Computed values

We ran r²SCAN on Mg6IrCu5 (Cmmm) and found that its heat of formation is -0.12 eV atom⁻¹.
When CsFePuSe3 (Cmcm, No. 63) is calculated with r²SCAN+rVV10, the heat of formation is -1.36 eV atom⁻¹.
We ran r²SCAN on Ta5Mo2 (C2/m, No. 12) and found that its heat of formation is -0.10 eV atom⁻¹.
We ran r²SCAN on TiTc4Al (Cmmm, No. 65) and found that its heat of formation is -0.49 eV atom⁻¹.
We ran r²SCAN+U on Fe4Ti2O9 (Cc, No. 9) and found that its heat of formation is -2.27 eV atom⁻¹.
When NaPb2GaBr6 (R3) is calculated with r²SCAN+rVV10, the heat of formation is -1.05 eV atom⁻¹.
When SrPd2Sb2 (P4/nmm) is calculated with r²SCAN, the heat of formation is -0.83 eV atom⁻¹.
When CuFe3(PO4)4 (Pm, No. 6) is calculated with r²SCAN+U, the heat of formation is -2.06 eV atom⁻¹.